{"formula": "V5Ga", "sg": "Cmmm", "xc": "r²SCAN", "magnetic moment [μB/atom]": 0.00}
{"formula": "monoclinic Ba(BF4)2", "sg": "C2/m", "xc": "r²SCAN", "bulk over shear modulus": 2.81, "longitudinal sound speed [km/s]": 4.11, "transverse sound speed [km/s]": 2.02, "mean sound speed [km/s]": 2.27, "Debye temperature [K]": 290, "minimum lattice thermal conductivity [W/(m K)]": 0.84}
{"formula": "orthorhombic ZrCoSi2", "sg": "Immm", "xc": "r²SCAN", "remark": "metallic, and in good metals electrons carry most of the heat", "bulk over shear modulus": 1.74, "longitudinal sound speed [km/s]": 7.10, "transverse sound speed [km/s]": 4.05, "mean sound speed [km/s]": 4.50, "Debye temperature [K]": 548, "minimum lattice thermal conductivity [W/(m K)]": 1.4}
{"formula": "KSn3As3", "sg": "Pnma", "xc": "r²SCAN+rVV10", "mean Bader charge (K) [e]": 0.79, "mean Bader charge (Sn) [e]": 0.54, "mean Bader charge (As) [e]": -0.81}